Simulation summary

Within GGA-PBEsol, the band of the O-C stretch of CH3 bonded to O (2 modes per cell) at the reacting site after the step N-H* + SiPh(OMe)3 → N-SiPh(OMe)2* + MeOH on β-Si3N4(0001) covered with NH2 (6.0 nm⁻²) and NH (6.0 nm⁻²) (computational cell 1.5 nm² in area) (remark: not checked against measurements; the product may have lower forms; rough, from few k-points) is found to have an integrated IR absorption intensity per cell, summed over both in-plane polarisations of 410 km/mol. Within r²SCAN, a Zn atom (bonded to 5 O; 2.01 Å from the defect) at an O vacancy (charge +2; the missing O was bonded to 2 In, 1 Ga and 1 Zn; nearest metals In at 2.0 Å, Zn at 2.0 Å, In at 2.4 Å, Ga at 2.6 Å and Ga at 3.6 Å) in amorphous InGaZnO_x (In/Ga/Zn molar ratio 2/3/1) (remark: not checked against measurements; a learned potential made the glass; without the cell's charged background, about 0.2 eV higher per unit of positive charge; with the core hole its sign may differ) is found to have an initial-state ΔBE(Zn 1s) vs. the Zn mean in the defect-free film of 0.40 eV and an initial-state chemical shift of the Zn 1s XPS binding energy from the same atom's defect-free value of -0.11 eV. Beryllium interstitial migration in θ-Al2O3 (C2/m) (path: the lowest for long-range travel along one line, charge +2) was studied in HSE (remark: not checked against measurements), where its migration barrier equals 0.81 eV. Within DFT-LDA, a bilayer of BiTeBr (Br-Bi-Te from the bottom) on BiTeBr (Te-Bi-Br from the bottom) in AbC AcB stacking (site order: bottom to top, uppercase = anion) (remark: not checked against measurements) is found to have a valence-band maximum (VBM) vs. vacuum above the slab of -5.820 eV and an E_CBM w.r.t. the vacuum above the top surface of -4.370 eV. A Zn atom (neighbours O at 1.86, 1.93, 2.01 and 2.48 Å; nearest metal Zn at 2.79 Å) in a-In-Zn-O (cation ratio In:Zn = 1:3) (defect-free, melt-quenched sample 7) was studied in LAK ΔSCF on r2SCAN geometries (remark: not checked against measurements; a learned potential made the glass), where its ΔBE(Zn 2p) relative to the Zn mean in the defect-free film equals 0.62 eV. Within B3LYP-D4/C-PCM, the Hf(OH)3-NH2 + H2O reaction (aq, Hf–N cleavage, cluster model of oxidized Hf nitride surface) (hydrolysis in pure water, 3 additional explicit water molecules) (remark: this method missed its lab check; the metal has fewer neighbors than in many solids, so may react far more easily than its film; the metal may hold too few waters; ωB97M-V's barriers on metals are below measured ones) is found to have a Gibbs free energy at 25 °C of the upper point relative to the lower point (points taken from the ωB97M-V barrier) of 60.0 kJ mol⁻¹. B-substituted In2O3 (Ia-3, 6.25% of the In sublattice, dopant concentration 1.9×10²¹ cm⁻³) (uncharged dopants in a regular array, each next to 6 oxygen atoms, r2SCAN lattice as before doping, point symmetry 1 at the dopant, SOC ignored) was studied in HSE06 on r2SCAN geometries (remark: not checked against measurements; another form is close in energy, and other methods may prefer it; other states lie between the host-like edges), where its calculated energy gap between the highest occupied and lowest unoccupied bands of the doped cell on the k-point mesh equals 2.375 eV. C_La in A-La2O3 (net magnetization 1 μB (q = 0), 0 μB (q = -1), metastable geometry for q = 0) was studied in HSE (remark: it has rearranged away from the named sites; one charge is never the lowest (negative U); such energies were too low in their lab check), where its vertical photoluminescence energy for electron capture at charge 0 equals 0.66 eV and its vertical electron photoionization energy of the defect in charge state -1 equals 4.49 eV.